Calculated properties

At the PBEsol on HSE06 geometries level, the germanium-silicon pair (Ge_Zr–Si_Zr) in monoclinic ZrO₂ (P2₁/c, monoclinic) (charge +1, spin 1/2, about C1 symmetry, nucleus: Zr with 7 O at 2.04 to 2.29 Å, 2.19 Å from the atom with the most spin) (remark: the isotropic part is numerically unsure by about 3 MHz; the isotropic part lacks core polarization) shows an isotropic ⁹¹Zr hyperfine coupling a of 5.19 MHz.

According to r2SCAN on HSE06 geometries, W on Hf's site next to interstitial H in HfZrO4 (Pc) (polar orthorhombic phase, Hf and Zr in alternate (001) planes, charge -1, spin 1, about C1 symmetry, nucleus: Zr with 7 O at 2.04 to 2.26 Å, 3.41 Å from the atom with the most spin) (remark: hardly checked against measurements for such a metal; the isotropic part is numerically unsure by about 3 MHz; the isotropic part lacks core polarization; in a test radical the isotropic part was over 25% off the all-electron value) has an isotropic ⁹¹Zr hyperfine coupling a of -6.29 MHz.